Computed values

formula	symmetry	method	hull distance [meV atom⁻¹]	E_coh [eV/atom]	mass per unit volume [g cm⁻³]
monoclinic Li6Gd(BO3)3 (lithium gadolinium borate)	P21/c, monoclinic	r²SCAN	6	5.69	3.28